Zr-Ti-Mo-Pd compound ZrTiMoPd in F4̄3m, No. 216, in the unit cell of ZrTiMoCu by LDA → density of states within about 0.2 eV of the Fermi level 0.507 states/eV per atom, mean Fermi velocity 3.961 10⁵ m/s
sodium rhodium fluoride NaRhF₆ in R3̄, No. 148 by AM05 → density of states within about 0.2 eV of the Fermi level 0.894 states/eV per atom, spin polarisation near the Fermi level -99.96 %, largest spin moment on one atom 1.117 μB
lanthanum ruthenium arsenide LaRuAs₂ in R3̄m, No. 166 by TM → density of states within about 0.2 eV of the Fermi level 0.543 states/eV per atom, mean Fermi velocity 4.275 10⁵ m/s
Mo3CuAl2 in P2/m by r²SCAN+rVV10 → density of states within about 0.2 eV of the Fermi level 0.485 states/eV per atom
calcium platinum nitride CaPtN in P4/mmm, No. 123 by PBEsol → density of states within about 0.2 eV of the Fermi level 0.336 states/eV per atom, mean Fermi velocity 7.580 10⁵ m/s, shear modulus (Hill average) 58.81 GPa, Young's modulus (Hill average) 150.8 GPa, elastic constant C11 131.6 GPa, elastic constant C12 55.86 GPa
titanium tungsten phosphide TiWP₂ in P3̄m1, No. 164 by HSE06 → density of states within about 0.2 eV of the Fermi level 0.294 states/eV per atom, mean Fermi velocity 4.411 10⁵ m/s, shear modulus (Hill average) 142.1 GPa, Young's modulus (Hill average) 346.3 GPa, elastic constant C11 308.3 GPa, elastic constant C12 105.3 GPa
φ-AgIn2 in I4/mcm, -2% biaxial strain in the (001) plane by LDA (VWN) → density of states within about 0.2 eV of the Fermi level 0.385 states/eV per atom
B2 AuMg, biaxial ε_∥ = +2.25%, (001) plane by WC → density of states within about 0.2 eV of the Fermi level 0.281 states/eV per atom, mean Fermi velocity 13.64 10⁵ m/s, energy relative to the unstrained cell 4.479 meV/atom, mean in-plane stress, positive in tension 2.047 GPa
Al₂At₃ in I4₁/amd, No. 141, in the unit cell of Tl₂At₃ by PBEsol (remark: doubtful: the k-mesh, or the interpolation on it, may be too coarse) → density of states within about 0.2 eV of the Fermi level 0.263 states/eV per atom
InTeS in Cmcm, No. 63, under 3 GPa by r2SCAN → density of states within about 0.2 eV of the Fermi level 0.194 states/eV per atom
tungsten niobium carbide WNbC₂ in R3m, No. 160 by MS2 → density of states within about 0.2 eV of the Fermi level 0.361 states/eV per atom, mean Fermi velocity 4.970 10⁵ m/s
Fe7Ga in I4/mmm by r2SCAN → density of states within about 0.2 eV of the Fermi level 0.517 states/eV per atom, spin polarisation near the Fermi level -39.23 %, largest spin moment on one atom 2.715 μB
Sc-Ru-Ir compound Sc₄RuIr₃ in I4/mmm, No. 139 by HSE06 → density of states within about 0.2 eV of the Fermi level 0.262 states/eV per atom
W-Rh compound W₃Rh in Immm, No. 71, in the unit cell of W₃Ag by LDA → density of states within about 0.2 eV of the Fermi level 0.973 states/eV per atom, mean Fermi velocity 3.377 10⁵ m/s
Fe-Cd-Ag compound FeCd₂Ag in P4/mmm, No. 123, biaxial ε_∥ = +3%, (001) plane by HSE12s → density of states within about 0.2 eV of the Fermi level 0.303 states/eV per atom, spin polarisation near the Fermi level -31.96 %, largest spin moment on one atom 3.618 μB
Li-Mg-In compound Li₂MgIn in Fm3̄m, No. 225 by HSE12s → density of states within about 0.2 eV of the Fermi level 0.267 states/eV per atom, mean Fermi velocity 11.50 10⁵ m/s
Ta-Rh-Al compound TaRh₂Al₃ in P4mm, No. 99, in the unit cell of TaAg₂Al₃ by r2SCAN (remark: doubtful: a control may not isolate what it is meant to, or may not be quite as described) → density of states within about 0.2 eV of the Fermi level 0.430 states/eV per atom, Drude plasma energy (mean over directions) 3.996 eV, Drude plasma energy (in the basal plane) 3.912 eV, Drude plasma energy (along c) 4.159 eV, resistivity times mean free path, ρλ (mean over directions) 16.52 10⁻¹⁶ Ω m², resistivity times mean free path, ρλ (in the basal plane) 16.07 10⁻¹⁶ Ω m²
Ta-Ti-Mo compound TaTiMo₃ in I4mm, No. 107 by optB88-vdW → density of states within about 0.2 eV of the Fermi level 0.844 states/eV per atom
Mo-Nb compound Mo₃Nb in Cmcm, No. 63 by HSE06 → density of states within about 0.2 eV of the Fermi level 0.470 states/eV per atom
Ga₂NAs in P3m1, No. 156, biaxial ε_∥ = +0.5%, (0001) plane by LDA → density of states within about 0.2 eV of the Fermi level 0.133 states/eV per atom, energy relative to the unstrained cell 0.485 meV/atom, mean in-plane stress, positive in tension 1.028 GPa
tantalum titanium silicide TaTi₃Si₄ in Pm, No. 6 by PBEsol → density of states within about 0.2 eV of the Fermi level 0.491 states/eV per atom, shear modulus (Hill average) 106.8 GPa, Young's modulus (Hill average) 265.1 GPa, Poisson's ratio (Hill average) 0.241, longitudinal speed of sound in a polycrystal 7.093 km/s, transverse speed of sound in a polycrystal 4.146 km/s
V-Fe-Pt-Pd compound VFePtPd in I4̄m2, No. 119 by mBEEF (remark: doubtful) → density of states within about 0.2 eV of the Fermi level 0.642 states/eV per atom, mean Fermi velocity 2.970 10⁵ m/s, spin polarisation near the Fermi level -62.01 %, largest spin moment on one atom 3.060 μB
Hf2S3Te in P3m1 by TPSS → density of states within about 0.2 eV of the Fermi level 0.230 states/eV per atom
ordered PbGe₀.₂₅Sn₀.₇₅ in Cmm2, No. 35, [001] axis strained uniaxially by +2.4% by r2SCAN → density of states within about 0.2 eV of the Fermi level 0.177 states/eV per atom, energy relative to the unstrained cell 2.062 meV/atom, uniaxial stress, positive in tension 0.705 GPa